Computed values

Within HSE06 (partly with r2SCAN force constants) + T-matrix and Boltzmann transport, boron substituting for gallium in rhombohedral GaInZnO4 (R3m, no. 160) (ordered structure, neutral charge state, defect concentration 1×10²⁰ cm⁻³) (remark: the same calculation in r2SCAN missed its lab check; the real, disordered material conducts heat much less well) is found to have a defect contribution to the mean phonon scattering rate at 1.5 THz of 2.1 ns⁻¹.